Simulation summary

compound & symmetry & system & theory & remark & result \\
\hline
C6Mn20Mo3 & Fm-3m & - & GGA-PBE & - & net moment 0.53 μB per atom \\
gallium vanadate & Cmmm & - & GGA-PBE & - & volume 10.2 Å³ per atom \\
Cu5IrMoW & Amm2 & - & WC & - & density of states within about 0.2 eV of the Fermi level 0.638 states/eV per atom \\
ordered W0.2Mo0.8As0.8P0.2 & Cm & biaxial ε_∥ = +0.8%, (001) plane & GGA-PBEsol & - & volume 15.7 Å³ per atom \\
ordered HgS0.6Se0.4 & R3m & - & MACE-MPA-0 (machine-learned potential) & - & lowest optical phonon at the zone centre (negative if imaginary) 17.76 cm⁻¹ \\
BiGe2SbS5 & - & sheet, on the lattice of InGe2SbS5 & GGA-PBE & doubtful & electron affinity 4.78 eV \\
ordered ZnS0.5Se0.375Te0.125 & P3m1 & - & GGA-PBEsol & doubtful: it includes the strain energy of another functional's geometry & energy of formation -0.67 eV per atom \\
SiC & P3m1 & +1.5% biaxial strain in the (0001) plane & GGA-PBEsol & - & energy relative to the unstrained cell 8.145 meV/atom; mean in-plane stress, positive in tension 8.426 GPa \\